Calculations on monoclinic ordered Ge0.8Sn0.2 (C2/m, no. 12) with rev-vdW-DF2 yield a D(E) averaged from about 0.4 eV below to about 0.4 eV above EF of 0.067 states/eV per atom.
With TM, we obtain for tetragonal Cs2TlTaSe4 (I-42m, no. 121) an electron effective mass of 0.96 m0.
With HSE06, we obtain for monoclinic SrCdIn (C2/m, no. 12) a D(E) averaged from about 0.2 eV below to about 0.2 eV above EF of 0.361 states/eV per atom.
Calculations on monoclinic PbBiO2F (P21/m, no. 11) with r2SCAN (remark: without LO-TO splitting) yield a highest optical phonon frequency at Γ of 484 cm⁻¹.